crystal  symmetry  system  method  ΔE<sub>f</sub> [eV]  lab value
GeSi<sub>2</sub>N<sub>4</sub>  R3m, No. 160  neutral N monovacancy (site 1 of 4), 28-atom supercell, elemental reference states  PET-OMAD-S (machine-learned potential)  2.6  -
SnGe5N8  Pm  neutral Sn interstitial, 28-atom cell, from the pure elements  PET-OMat-S (machine-learned potential)  3.0  -
HfSSnTe₃  Pm, No. 6  neutral antisite S on the Sn sublattice, 24-site supercell, all Δμ = 0 relative to the elemental phases  PBE+D3(BJ)  1.0  -
hcp aluminum  -  neutral Al vacancy, 36-atom supercell, elemental reference states  DFT-PBEsol  0.6  Al (Fm-3m): vacancy formation energy 68 kJ/mol